formula, symmetry, system, theory, work function φ [eV]
MoSiB, Cmcm, (010) facet, DFT-PBE, 4.45